{"compound": "SrGa2S2Se2", "space_group": "Cccm", "method": "HSE06", "remark": "without LO-TO splitting", "maximum zone-center phonon frequency (no LO-TO splitting) [cm^-1]": 380}
{"compound": "ZrIr₂In", "space_group": "P4/mmm", "method": "MACE-MPA-0 (machine-learned potential)", "remark": "without LO-TO splitting", "maximum zone-center phonon frequency (no LO-TO splitting) [cm^-1]": 204}
{"compound": "InGaB₂N₄", "space_group": "I4̄2m", "system": "+1.6% [001] uniaxial strain", "method": "PET-OMat-S (machine-learned potential)", "ΔE vs. the undeformed cell [meV per atom]": 2.376, "longitudinal stress in uniaxial tension (+) or compression (−) [GPa]": 5.204}
{"compound": "W3NbRh2", "space_group": "Fmm2", "method": "PET-MAD-S 1.6 (machine-learned potential)", "Hill shear modulus [GPa]": 76.05, "Young's modulus (Voigt–Reuss–Hill average) [GPa]": 207.8, "polycrystalline Poisson's ratio ν (Hill average)": 0.366, "isotropic aggregate V_P [km s⁻¹]": 4.962, "polycrystalline transverse sound velocity [km s⁻¹]": 2.281, "elastic-constant Debye temperature T_D [K]": 303.1}
{"compound": "zinc-blende SiGe", "system": "+1.5% [110] uniaxial strain", "method": "r²SCAN", "ρ [g/cm3]": 3.890, "⟨d_NN⟩ [Å]": 2.402, "minimum first-shell distance around Si [Å]": 2.402, "maximum first-shell bond length around silicon [Å]": 2.415, "mean ε_trans [%]": -0.279}
{"compound": "Ti₃Ru", "space_group": "Cmcm", "method": "GGA-PBEsol", "mean density of states in a window of roughly ±0.2 eV centred on E_F [states/eV per atom]": 1.010, "Hill shear modulus [GPa]": 60.07, "Young's modulus (Voigt–Reuss–Hill average) [GPa]": 160.3, "polycrystalline Poisson's ratio ν (Hill average)": 0.334, "isotropic aggregate V_P [km s⁻¹]": 6.000, "polycrystalline transverse sound velocity [km s⁻¹]": 2.993}
{"compound": "half-Heusler NbRhSn", "system": "uniaxial [111] strain of +1.5%, laterally clamped", "method": "GGA-PBEsol", "ΔE vs. the undeformed cell [meV per atom]": 3.345, "longitudinal stress in uniaxial tension (+) or compression (−) [GPa]": 3.865}
{"compound": "SrBiBS4", "space_group": "C2/m", "system": "+2.4% biaxial strain in the (100) plane", "method": "GGA-PBEsol", "ΔE vs. the undeformed cell [meV per atom]": 6.176, "mean in-plane stress σ_∥ (positive = tensile) [GPa]": 1.705}
{"compound": "BaPtBiO₆", "space_group": "P312", "method": "WC", "remark": "doubtful: it includes the strain energy of another functional's geometry", "formation energy [eV per atom]": -1.25}
{"compound": "BaGaAlSe₄", "space_group": "P4/nbm", "system": "biaxially strained by +1.5% in the (001) plane", "method": "HSE06", "lowest optical-branch frequency at the BZ center (negative for an imaginary mode) [cm^-1]": 36.20}
{"compound": "Rb₄AuI₃", "space_group": "Cmmm", "method": "r²SCAN", "mean atomic volume [Å³/atom]": 48.7}
{"compound": "BaCaBiTaO₆", "space_group": "R3", "method": "SOGGA11-X", "theoretical bandgap [eV]": 6.05}
{"compound": "YPtAs", "space_group": "P6₃mc", "method": "WC", "mean density of states in a window of roughly ±0.2 eV centred on E_F [states/eV per atom]": 0.318}
{"compound": "CaMgTl2Br6", "space_group": "R-3", "method": "N12", "remark": "doubtful: it includes the strain energy of another functional's geometry", "formation energy [eV per atom]": -1.31}
{"compound": "TiNiGe", "space_group": "Pnma", "system": "+0.75% biaxial strain in the (001) plane", "method": "AM05", "mean atomic volume [Å³/atom]": 13.6}
{"compound": "Ag₂SnF₆", "space_group": "P3̄1m", "system": "keeping the Na₂SnF₆ lattice", "method": "DD-r²SCANH", "theoretical bandgap [eV]": 4.94}